Simulation summary

melt-quenched amorphous InGaZnO4 (quench rate 3 K/ps), Ga atom (bonded to 4 O; 3.82 Å from the defect) at an O vacancy holding one H (charge -1; as H on metal; the missing O was bonded to 1 In, 1 Ga and 1 Zn; nearest metals In at 1.7 Å, Ga at 1.8 Å, Zn at 2.1 Å, Zn at 2.8 Å and Ga at 3.1 Å) by r2SCAN meta-GGA (remark: such values missed their lab check; a learned potential made the glass; metals trap two of the electrons, and in HSE06 such forms are almost never as stable as charge +1) → ⁷¹Ga QCC (C_Q) -17.3 MHz, EFG tensor asymmetry 0.48